Calculations on lithium chromium titanate (LiCrTiO4) in P4_322, #95 with r2SCAN+U with the gap of HSE06, with independent particles yield an extinction coefficient k of the film at 248 nm of 0.14 and a film refractive index at 248 nm of 2.39. Calculations on Y2TeI2 in R-3m, #166 with r2SCAN+rVV10 yield an E_f of -1.52 eV per atom.